Calculated properties

AuAgSr2Sb2 [P-6m2]
functional: PET-OMat-S (machine-learned potential)
stiffness matrix element C44: 19.86 GPa

BaCaSn2O6 [P4/mmm]
functional: r2SCAN
D_calc: 6.277 g/cm³
⟨d_NN⟩: 2.191 angstrom
a: 4.074 angstrom
unit-cell parameter c: 8.140 angstrom
mean bond length between the Ca site and its 12 nearest neighbours: 2.837 angstrom